Computed values

Q: What does PBEsol+SOC give for a neutral vacancy on the Si sublattice (VSi) (site 1 of 4) in H-type La2Si2O7 (P-1, no. 2) (44 atoms/cell)?
A: The total spin magnetic moment of the cell is 1.985 Bohr magnetons, the largest local spin magnetic moment μ_spin is 0.773 Bohr magnetons and the maximum on-site orbital magnetic moment (absolute value) is 0.001 Bohr magnetons.

Task: estimate the r²SCAN result for wolframite-type InVO4 (001) (P2/c, no. 13) (t_film = 9.8 Å).
Answer: specific surface energy 1.1 J m-2

Task: estimate the RPA@r2SCAN result for ordered CsRhSe0.5S1.5 (Cm, no. 8).
Answer: enthalpy of mixing ΔH_mix from the R-3m end members CsRhSe2 and CsRhS2 1.886 meV atom⁻¹

Q: What does PBEsol give for YPt2Cu2 (100) (I4/mmm, no. 139) (t_film = 7.5 Å)?
A: The WF is 4.1 eV.

Q: What does LDA give for Ir incorporated on the Pt sublattice (IrPt) (4-fold site) in Ca2Pt3AlSi4 (C222, no. 21) (on 1 of 9 sublattice sites)?
A: The electronic density of states near the Fermi level (within about 0.4 eV) is 0.387 states/eV per atom.

Task: estimate the PBEsol result for a neutral vacancy on the Mg sublattice (VMg) in half-Heusler MgCuSb (F-43m, no. 216) (24 atoms/cell).
Answer: electronic density of states near the Fermi level (within about 0.4 eV) 0.220 states/eV per atom

Q: What does HSEsol give for a sheet of 12H-CdI2 (P-3m1) (1 layer)?
A: The calculated electronic band gap is 3.4 eV.
When bulk CdI2 (hexagonal) is measured, the band gap is 3.47 eV.

Q: What does PET-OMat-S (machine-learned potential) give for Hg3SSe2 (Cc)?
A: The E_f is -0.2 eV atom⁻¹.